Calculated properties

When Ru2ZrGe (space group P4/mmm) is calculated with rev-vdW-DF2 (remark: doubtful: the cell and its end members may not have kept one structure), the alloy formation enthalpy from the Pm-3m parent compounds RuGe and RuZr is -107.6 meV atom⁻¹.